Calculated properties

crystal & symmetry & case & method & remark & result \\
\hline
CF$_2$ on a GaN(0001) slab with 75% as many F as top Ga atoms & - & intact molecule, surface coverage 0.95 nm^-2 & r²SCAN+rVV10 & the slab has an unscreened polarization field; a bond of the surface opens & deformation energy of the surface 1.89 eV; deformation energy of the adsorbate 0.84 eV; interaction energy of the deformed adsorbate and surface -5.01 eV; nonlocal dispersion term of the adsorption energy -0.32 eV; zero-point energy change on adsorption 0.10 eV; highest harmonic wavenumber of the adsorbate 1202 cm-1 \\
HfO$_2$/SiO$_2$ on Si$_{0.5}$Ge$_{0.5}$(001) pseudomorphically strained to Si & - & Si atom (bonded to 3 O at 1.61 to 1.66 Å and 1 Si at 2.50 Å; 1.2 Å from the defect's centre; 2.5 Å into the amorphous SiO2 from the Si0.5Ge0.5/SiO2 interface at the channel's upper face) at an O vacancy (charge 0; 2.3 Å into the amorphous SiO2 from the Si0.5Ge0.5/SiO2 interface at the channel's upper face) in a stack & PBEsol ΔSCF on HSE06 geometries & atoms' shifts narrowly missed their lab check; one small model of the interface; the alloy is an ordered stand-in; the frozen core made Si's shifts 12% too large in test molecules & core-level Si 2p binding-energy shift (relative to the same atom without the defect) -0.75 eV; initial-state part of the Si 2p shift (relative to the same atom without the defect) -0.12 eV; final-state (screening) part of the Si 2p shift (relative to the same atom without the defect) -0.63 eV \\
bare In$_{0.5}$Ga$_{0.5}$As(110) surface & - & Cl atom (bonded to Cl) of intact adsorbed Cl2, areal coverage of 0.69 per square nanometer & r²SCAN+rVV10 & the alloy is an ordered stand-in; at best metastable, as a reacted form is lower & bond length Cl-Cl 2.32 Å; height above the adsorbate-free surface's top heavy atom 2.4 Å \\
Rh(acac)(CO)$_2$ on Rh(211) pre-covered with 5.6 Al atoms per nm² & - & 1.78 nm² cell, acac: acetylacetonate & optB88-vdW//rev-vdW-DF2 & the same calculation in rev-vdW-DF2 missed its lab check on clean surfaces; it may split as it lands & adsorption energy (negative if bound) -5.54 eV \\
ordered Mg$_{0.5}$Zn$_{0.5}$O & Pmc2$_1$, orthorhombic & Pd substitutional on Mg, atomically ordered alloy & DD-RSH-CAM & - & distance from the Pd atom to its nearest neighbour, O (charge +3) 1.97 Å; displacement of the Pd atom from the lattice site (charge +3) 0.30 Å; distance from the Pd atom to its nearest neighbour, O (charge +2) 1.98 Å; displacement of the Pd atom from the lattice site (charge +2) 0.28 Å; distance from the Pd atom to its nearest neighbour, O (charge +1) 2.02 Å; displacement of the Pd atom from the lattice site (charge +1) 0.02 Å \\
GaSb:P (F-43m, N_P = 5.5×10²⁰ cm⁻³, 3.12% of Sb sites) & - & neutral dopants in a periodic supercell, lattice constants fixed at the undoped r2SCAN+rVV10 values, without SOC & LAK on r²SCAN geometries & not checked against measurements & shift of the valence band edge on doping (aligned at the host's cores) -0.030 eV; spectral weight kept by the valence band edge 98 %; share of the valence band edge on P 1.1 %; shift of the conduction band edge on doping (aligned at the host's cores) -0.081 eV; spectral weight kept by the conduction band edge 98 %; share of the conduction band edge on P 2.8 % \\
third transition state in the aqueous cleavage of the Si-O bond of Si(OH)$_2$F-OSi(OH)$_3$ (a cluster model of SiO$_2$) by acid hydrolysis with H$_3$O⁺ & - & 2 further explicit waters, etchant at 1 mol/L, associative path; at this point: Si-O breaks and H transfer & ωB97M-V/SMD//B3LYP-D4 & - & Si-O Wiberg bond order (bond to the leaving group) 0.28; intrinsic atomic orbital charge on the central Si 1.97 e; intrinsic atomic orbital charge on the leaving O -0.83 e \\
C-site vacancy close to the SiO$_2$/4H-SiC interface, model 3 with SiO$_2$ on both polar faces & - & interface 1: SiO$_2$ on Si-face 4H-SiC(0001), depth in SiC: 1.2 Å, nearest neighbors of site: 4 Si & r²SCAN & one site in one model; the defect moves or rebonds away from this site; the same calculation in HSE06 missed its lab check & transition level above valence band of 4H-SiC (+2/0) 0.96 eV \\